Computed values

C at the Σ = 9 (221)[11̄0] symmetric tilt grain boundary in fcc Ir, 1.13 solute atoms per nm² by r²SCAN (remark: this method missed its lab check) -> ΔE_seg of the lowest-energy segregation site vs. the most stable bulk Ir site (negative = favourable) -1.74 eV